{"compound": "W (110), bare", "system": "reaction [C8H20NSi]* + HfCl4 → Cl* + [C8H20NSi]HfCl3* at a full inhibitor layer of butyl(dimethylamino)dimethylsilane (bound by SiMe2(nBu)(NMe2) → SiC8H20N* + ½ H2; 2.0 per nm²), less one molecule per cell,, 1.48 nm² cell", "method": "rev-vdW-DF2//r²SCAN+rVV10", "remark": "not checked against measurements", "reaction energy with the products still adsorbed, referenced to the separated reactants [eV]": 0.24}
{"compound": "H-terminated Si(100)-(2×1), one H per dimer atom", "system": "etch step (*Ge)2(*GeH)SiH + F2(g) → (*Ge)2SiHF + *GeHF (F2 breaking the Si-Ge dimer bond; Ge in place of three of the site's Si neighbours), 1.18 nm² cell", "method": "rev-vdW-DF2//r²SCAN+rVV10", "remark": "not checked against measurements", "reaction energy from the separated reactants to the product [eV]": -6.72, "minimum ΔE_rxn over the sites sampled (separated reactants → product) [eV]": -6.86}